First-principles data

Within RPBE on r2SCAN geometries, the recoil ejection of NH from the surface of β-Si3N4(0001) with 6.0 F and 6.0 NH per nm² (kick along the outward normal to the group NH as a whole, which has 2 N-Si bonds to the surface and whose N lies 1.32 Å below the highest atom, 1.50 nm² cell at 0 K) (remark: not checked against measurements) is found to have an unrelaxed binding energy of NH (cost of removal as a neutral unit, all atoms fixed) of 6.87 eV.

the reaction Ni(PF3)* → Ni* + PF3* on Ni-terminated δ-Ni2Si(100) (axes b < a < c) was studied in harmonic transition-state theory on rev-vdW-DF2 (remark: this method missed its lab check on barriers), where its log10 of the forward rate coefficient in s⁻¹ at 200 °C equals 5.7, its log10 of the forward rate coefficient in s⁻¹ at 300 °C equals 6.9, its log10 of the forward rate coefficient in s⁻¹ at 400 °C equals 7.8 and its log10 of the reverse rate constant in s⁻¹ at 300 °C, per site at unit coverages equals 6.9.

Within HSE06 on r2SCAN+rVV10 geometries, a vacuum-separated Hf0.5Zr0.5O2 (100) slab containing 8 cation planes and constructed from the antipolar orthorhombic structure (space group Pbca) (indexed on a 10.0 × 5.2 × 5.1 Å cell, Hf and Zr in alternate planes, bare) (remark: this method missed its lab check; the k-mesh can miss a band edge) is found to have an ionisation energy from the bulk band edge (mean of both faces) of 8.57 eV.

the CH2C(O)CHC(CH2)O adsorbate on Mo(321) was studied in rev-vdW-DF2, where its Bader charge on the adsorbate (net) equals -1.91 e, its work function change upon adsorption at one adsorbate per 1.11 nm² equals -0.11 eV and its highest-frequency harmonic mode of the adsorbate equals 3078 cm⁻¹.